B3LYP-D4/C-PCM with no outer waters predicts that [VO(C₂O₄)(H₂O)₃]⁰(aq) (distorted octahedral, doublet, ligand bound by 2 carboxyl O; ligand, in any protonation state: oxalate) has a smallest bond length r(V–O) to a ligand carboxyl group of 1.970 angstrom, a maximum V–O(carboxyl) bond distance of 1.976 angstrom, a vanadium–oxo bond distance of 1.587 angstrom, a shortest V–Ow bond distance of 2.078 angstrom and a longest V–OH2 bond length of 2.298 angstrom.

HSE06 ΔSCF on r2SCAN geometries gives the point defect Ag_Si in 4H-silicon carbide (4H polytype, charge -3, on the Si site with 4 C at 1.88 to 1.89 Å, atom: Si with 4 C at 1.79 to 1.91 Å, 3.2 Å from the defect) (remark: such values missed their lab check; the frozen core may make Si's shifts 10 to 20% too large) a Si 2p core-level shift relative to the same site in the perfect crystal of -1.46 eV and a ΔEB(Si 2p) relative to the perfect-crystal Si site average of -1.44 eV.

ωB97M-V//r2SCAN+rVV10 predicts that the reaction OH* + CF3COOH → O2CCF3* + H2O (surface group's replacement) on α-cristobalite SiO₂(101) terminated by 4.9 non-geminal single silanol groups per nm² (slab model with a 1.63 nm² lateral cell) (remark: not checked against measurements; a higher saddle may lie on the way; the saddle covers only a later part of the step; the saddle covers only part of the step) has a reverse barrier from the adsorbed products of 0.63 eV.

r2SCAN molecular dynamics predicts that one impact of a neutral 25 eV Ar atom on pristine (1̄11) facet of m-HfO₂ (incident 30° off normal, on a line 1.97 Å from O 1.0 Å below the top and 0.48 Å from Hf 1.5 Å below the top, slab at 0 K, depth measured down from the highest host atom, negative above it) (remark: one trajectory, not a mean) has a distance from the projectile to the nearest atom at 37.4 fs of 1.62 angstrom, a distance from the projectile to the nearest atom at 41.6 fs of 1.75 angstrom, a distance from the projectile to the nearest atom at 59.2 fs of 3.01 angstrom, a distance from the projectile to the nearest atom at 67.3 fs of 3.57 angstrom, a distance from the projectile to the nearest atom at 75.4 fs of 4.02 angstrom and a distance from the projectile to the nearest atom at 91.6 fs of 4.72 angstrom.

RPBE on r2SCAN+rVV10 geometries gives one gallium atom on an unsupported 1T-HfSe₂ monolayer with two selenium vacancies, one on each side, at the closest possible distance (remark: the same calculation in r2SCAN+rVV10 missed its lab check; may not be converged; the empty opening is metastable) an ETS − E_free atom for penetration through the sheet of -1.47 eV and an energy at the top of the pass-through path measured from the adatom state on the pristine monolayer of 0.32 eV.

CCSD(T) with measured sublimation enthalpies and rev-vdW-DF2's formation energy of the solid predicts that the reaction ScCp3(g) + 6 [AlH(CH3)2]2(g) → Al3Sc(s) + 3 AlCp(g) + 6 Al(CH3)3(g) + 3 H2(g) + 6 CH4(g) has a heat of reaction at 298 K (ΔH) of 4.20 eV.

r2SCAN+rVV10 on r2SCAN geometries gives an added Fe atom in a-SiCN:H (H content 39 at.%) (charge state 0, averaged over the lowest-energy site in each cell) (remark: not checked against measurements; the glass is a bond-switching model) a dissolution energy relative to bulk Fe of 2.03 eV and an insertion energy relative to an isolated Fe atom of -2.86 eV.

binary-encounter-Bethe (BEB) theory on Hartree-Fock orbitals with an ωB97M-V threshold predicts that gaseous P(NMe2)2 (name: bis(dimethylamido)phosphorus) (remark: this method missed its lab check) has a total electron ionization (EI) cross-section maximum of 19.0 Å².

transition-state theory with Eckart tunneling on ωB97M-V//ωB97X-D3(BJ) predicts that the exchange reaction SiHBr₃(g) + BH₃(g) → SiH₂Br₂(g) + BH₂Br(g) (remark: not checked against measurements) has a log10 of the per-collision reaction probability at 100 °C in the high-pressure limit of -11.5, a log10 of the per-collision reaction probability at 200 °C in the high-pressure limit of -10.0, a log10 of the per-collision reaction probability at 300 °C in the high-pressure limit of -9.0 and a log10 of the per-collision reaction probability at 400 °C in the high-pressure limit of -8.3.

rev-vdW-DF2 gives PF₃ on the (100) surface of rhodium a ΔZPE of adsorption of 0.05 eV, a q_Bader(ads) of 0.04 e, a work function shift on adsorption at 1 adsorbate per 1.16 nm² of 0.14 eV and a maximum harmonic vibrational wavenumber of the adsorbate of 813 1/cm.

r2SCAN+rVV10 gives the band of the Ge-Si stretch of SiH3 bonded to Ge (one mode per cell) at the reacting site after the step SiH4(g) → SiH3* + H* (at neighbouring atoms of two dimers in one row (bare Si and bare Ge)) on bare Si(001)-2×1 (computational cell 2.4 nm² in area) (remark: the product may have lower forms) an average interatomic distance in the bonds that stretch of 2.372 angstrom and a bond-parallel Cartesian force constant k∥ between the two bonded atoms of 8.5 eV/Å².

PW6B95-D3(BJ)//ωB97X-D3(BJ) gives the gas-phase oxidative addition Cu(hfac) + CH3OH → CuH(CH3O)(hfac) (hfac: hexafluoroacetylacetonate) (remark: the same calculation in ωB97M-V missed its lab check on transition metals' reaction enthalpies; a species has a lower, rearranged form) an enthalpy of reaction at 298 K of 121.8 kJ/mol.

HSE06 on r2SCAN+rVV10 geometries gives polar orthorhombic (Pca21) HfO₂ with Ba on 6.25% of the cation sites and Mo on 6.25% of the cation sites (unstressed, a single quasi-random Hf₂₈Ba₂Mo₂O₆₄ supercell, uniform P reversal in which polar and spacer layers trade places) (remark: not checked against measurements) an energy barrier for polarization reversal of 8.9 meV per formula unit.

r2SCAN predicts that an extra He atom in amorphous Ti37Al27C36 (in one cell, at the highest saddle of the easiest endless path, with nearby atoms Al 2.14, Al 2.15, Al 2.20, C 2.24, C 2.35, Ti 2.51, Ti 2.53, Ti 2.95, Ti 3.17, Ti 3.20 Å away, without zero-point energy) (remark: not checked against measurements; a cell of the glass isn't fully settled; the settled glass's own saddles weren't calculated, which makes the barrier unsure; for H in metallic glasses such barriers are mostly above the measured ones; a learned potential made the glass) has an Ea,perm per atom (He gas reference) of 2.65 eV.

r2SCAN+rVV10 predicts that one V atom on free-standing monolayer 1H-MoSe2 with two neighbouring empty Se columns (remark: not checked against measurements; leaving the opening costs more) has a through-sheet diffusion barrier from where the atom lands of 0.74 eV and an out-of-plane migration barrier through the layer, starting at the deepest site of 0.85 eV.

r2SCAN gives an ordered alloy with Sc substituting for 1 of 6 Ga atoms in gallium nitride [P6₃mc, No. 186] (hexagonal wurtzite, P31m-symmetric Ga₅ScN₆ simulation cell with no net charge) (remark: good to about 1 Å³) a solute-induced change in volume ΔV per atom of scandium, referenced to the pure matrix of 5.6 Å3.

r2SCAN gives one excess Mn atom in organosilicate low-k dielectric (SiCOH) with 1/4 of bridges as CH₂ (in charge state +2, EF = (E_VBM + E_CBM)/2, averaged over the most favourable site per cell) (remark: not checked against measurements; the glass is a bond-switching model) a dissolution energy relative to bulk Mn of 3.32 eV and an insertion energy relative to an isolated Mn atom of 0.10 eV.

HSE06 on r2SCAN geometries gives a Zn atom (bonded to 5 O at 1.93 to 2.23 Å) in In-Ga-Zn oxide (amorphous, 2:1:3 metal atomic ratio) (quenched structure 5, no defects) (remark: such values missed their lab check; a learned potential made the glass) a ⁶⁷Zn quadrupole coupling C_Q (eQV_zz/h) of -26.5 MHz.

r2SCAN+rVV10//rev-vdW-DF2 gives an adlayer of CH3C on Al-terminated D023-ZrAl3(110) (1.47 nm² cell) (remark: not checked against measurements; the surface itself rearranges; may be too high, as it was run without spin) an adlayer formation energy per adsorbate at 8.2/nm², with gaseous CH₄ and H₂ as reference states of 2.57 eV, an adlayer formation energy per adsorbate at 8.8/nm², with gaseous CH₄ and H₂ as reference states of 2.65 eV and an adlayer formation energy per adsorbate at 10.2/nm², with gaseous CH₄ and H₂ as reference states of 2.78 eV.

HISS predicts that an As_Ge-C_Ge pair in diamond-cubic germanium [Fd3̄m, No. 227] (μ_tot(q = 0) = 1 μB, μ_tot(q = -1) = 0 μB) (remark: the pair isn't bound at some charges; such barriers missed their lab check, and real ones can be far lower) has a classical electron capture barrier at charge 0 from the configuration coordinate diagram of 0.00 eV, a Marcus activation energy for electron capture by the defect in charge state 0 of 0.00 eV and a Marcus-theory energy barrier to hole capture, initial charge -1 of 0.80 eV.

r2SCAN gives a Ga atom (bonded to 4 O at 1.83 to 1.89 Å) in In-Ga-Zn oxide (amorphous, 1:3:6 metal atomic ratio) (quenched structure 7, no defects) (remark: such values missed their lab check; a learned potential made the glass) a quadrupole interaction constant C_Q of the ⁷¹Ga nucleus of 8.5 MHz and an EFG asymmetry parameter η of 0.84.

HSE06 on r2SCAN geometries gives an In atom (bonded to 6 O; 3.50 Å from the defect) at an O vacancy (charge +2; the missing O was bonded to 3 In and 1 Zn; nearest metals In at 2.2 Å, In at 2.3 Å, Zn at 2.7 Å, In at 2.7 Å and In at 3.4 Å) in a-InZnO (In:Zn = 5:1) (remark: such values missed their lab check, which had only other elements; a learned potential made the glass) a quadrupole coupling constant C_Q of ¹¹⁵In of -86 MHz.

HSE06 predicts that Mg on Al's site next to N on O's site in α-Al2O3 [R-3c] (charge +3, spin 1/2, about C1 symmetry, nucleus: O with 1 N at 1.34 Å and 2 Al at 1.90 to 2.10 Å, 1.34 Å from the atom with the most spin) has an oxygen-17 hyperfine interaction tensor eigenvalue closest to zero of 12.5 MHz, a ¹⁷O HFC principal value Aii (second largest in magnitude) of 15.0 MHz, a ¹⁷O principal hyperfine coupling constant (largest in magnitude) of -77.5 MHz and a core spin-polarisation contribution to A_iso(¹⁷O) of 22.8 MHz.

rev-vdW-DF2 gives the C(CH₂CH₃)(Si)CHCHCHCH ring adsorbed on Co/Si-terminated CoSi₂(110) a d_min(Si–Co), adsorbate Si to surface Co of 2.52 angstrom, a minimum Si-Si bond length between adsorbate and surface of 2.57 angstrom, a maximum C-C bond length within the adsorbate of 1.53 angstrom and an adsorbate C–Si bond length of 1.98 angstrom.